Simulation summary

At the HSE06 on r²SCAN geometries level, an O atom (bonded to 2 In and 2 Zn; 2.61 Å from the defect) at an O vacancy (charge +2; the missing O was bonded to 2 In and 1 Zn; nearest metals Zn at 2.3 Å, In at 2.3 Å, In at 2.5 Å, Zn at 3.0 Å and Zn at 3.1 Å) in amorphous InZnO_x (In/Zn = 5/1) (remark: such values missed their lab check; a learned potential made the glass) shows a quadrupole coupling C_Q of ¹⁷O of 1.53 MHz.
At the r2SCAN level, an O atom (bonded to 2 In and 1 Ga; 2.89 Å from the defect) at interstitial H (charge -1; as a hydroxyl; nearest metals In at 2.7 Å, In at 2.9 Å, Ga at 3.1 Å, Ga at 3.2 Å and In at 3.2 Å) in amorphous phase of In-Ga-Zn-O with 1:2:1 cation stoichiometry (remark: such values missed their lab check; a learned potential made the glass; metals trap two of the electrons, and in HSE06 such forms are almost never as stable as charge +1; includes a lasting rearrangement of the glass) shows a quadrupole coupling C_Q of ¹⁷O of 5.54 MHz and a field-gradient asymmetry η of 0.57.